transition-state theory on r2SCAN+rVV10 predicts that the reaction [C5H4N]* + MoCl5 → Cl* + [C5H4N]MoCl4* at a full inhibitor layer of pyridine (bound by pyridine → C5H4N* + ½ H2; 4.5 per nm²) on bare TiN(100) (1.78 nm² cell, gas at 10 Pa) (remark: not checked against measurements; a structure isn't fully relaxed; each molecule is taken to wait as the bound ion; from a constrained structure, not a true saddle; its electronic state is in doubt; the adsorbed precursor is ionized, so this holds only at about one per cell; with estimated vibrations) has a log10 of the prefactor of the reaction from the adsorbed state in s⁻¹ at 400 °C of 10.8.

transition-state theory on r2SCAN+rVV10 gives the reaction Mo(CO)6 → Mo(CO)5* + CO* at a full inhibitor layer of pyridine (bound by pyridine → C5H4N* + ½ H2; 4.6 per nm²), less one molecule per cell, on bare Mo(110) (1.54 nm² cell, gas at 10 Pa) (remark: not checked against measurements; from a constrained structure, not a true saddle; the rate leaves out the wait in a deeper state, so may be far too fast; the top may be a constrained point on the way into the layer; with estimated vibrations) a log10 of the prefactor of the reaction from the adsorbed state in s⁻¹ at 250 °C of 9.4, a log10 of the rate constant from the adsorbed state in s⁻¹ at 250 °C of 11.3, a log10 of the backward rate constant (s⁻¹) at 250 °C of -5.3 and a log10 of the reaction probability per surface collision at 250 °C of -1.3.